PBEsol (partly with r²SCAN force constants) + T-matrix predicts that substitutional hafnium (HfGe) in α-Ge (neutral charge state, relaxed off-site Hf, interstitial-vacancy-like configuration) (remark: not checked against measurements; rough, as its electronic state depends on the k-points; the host's gap nearly or wholly closes in this functional; rough, as an atom is too loosely held to be harmonic; sensitive to a small gap between the defect's levels) has a minimum resonant phonon-scattering frequency, sharp or broad, from the phase shifts δ(ω) of 0.63 THz.